Q: What does r²SCAN+rVV10 give for the reaction Al-O + H2S → Al-SH + H-O of one molecule with one Al-O bond in amorphous Al2O3 (at one 1.77 Å bond picked as typical, with the attacked Al bonded to 5 O, and the leaving O to 3 Al at angles of 127° and 130° to the bond, before the molecule comes) (remark: a learned potential made the glass)?
A: The Bader charge on the attacked Al atom is 2.50 e and the Bader charge q(O) of the leaving atom is -1.67 e.

Q: What does r²SCAN+rVV10 give for the reaction Al-O + HF → Al-F + H-O of one molecule with one Al-O bond in amorphous Zr₂Al₂O₇ network (at one 1.76 Å bond picked for a low product, with the attacked Al bonded to 4 O, and the leaving O to 3 Al at angles of 116° and 141° to the bond, in the product) (remark: a learned potential made the glass; other bonds change too; the molecule splits at another bond first; the attacked bond doesn't fully break)?
A: The Bader charge on the attacked Al atom is 2.51 e, the Bader charge q(O) of the leaving atom is -1.53 e, the Bader effective charge of the F atom originating from the molecule is -0.91 e and the Bader charge q(H) of the transferred atom is 0.64 e.

Task: estimate the r²SCAN+rVV10 result for the reaction Al-O + H2O → Al-OH + H-O of one molecule with one Al-O bond in amorphous Al₃O₃N network (at one 1.72 Å bond picked as typical, with the attacked Al bonded to 3 O and 1 N, and the leaving O to 3 Al at angles of 109° and 144° to the bond, before the molecule comes) (remark: a learned potential made the glass).
Answer: Bader charge on the attacked Al atom 2.46 e and Bader charge q(O) of the leaving atom -1.67 e

Q: What does r²SCAN+rVV10 give for the reaction Al-N + NH3 → Al-NH2 + H-N of one molecule with one Al-N bond in amorphous AlN network (at one 1.86 Å bond picked for a low product, with the attacked Al bonded to 4 N, and the leaving N to 4 Al at angles of 94°, 101° and 139° to the bond, in the product) (remark: a learned potential made the glass; other bonds change too; the attacked bond doesn't fully break)?
A: The Bader charge on the attacked Al atom is 2.43 e, the Bader charge q(N) of the leaving atom is -2.03 e, the Bader effective charge of the N atom originating from the molecule is -1.63 e and the Bader charge q(H) of the transferred atom is 0.35 e.

Q: What does r²SCAN+rVV10 give for the reaction Al-O + NH3 → Al-NH2 + H-O of one molecule with one Al-O bond in amorphous HfAl2O5 (at one 1.79 Å bond picked as typical, with the attacked Al bonded to 4 O, and the leaving O to 1 Al and 2 Hf at angles of 120° and 128° to the bond, before the molecule comes) (remark: a learned potential made the glass)?
A: The Bader charge on the attacked Al atom is 2.49 e and the Bader charge q(O) of the leaving atom is -1.43 e.

Task: estimate the r²SCAN+rVV10 result for the reaction Al-O + H2O → Al-OH + H-O of one molecule with one Al-O bond in amorphous Al₂SiO₅ network (one site picked for a low TS (d(Al–O) = 1.92 Å, CN(attacked Al) = 5 O, CN(leaving O) = 3 Al, ∠Al–O–Al = 124° and 127° to the bond), product) (remark: a learned potential made the glass; other bonds change too).
Answer: Bader charge on the attacked Al atom 2.52 e, Bader charge q(O) of the leaving atom -1.54 e, Bader effective charge of the O atom originating from the molecule -1.52 e and Bader charge q(H) of the transferred atom 0.65 e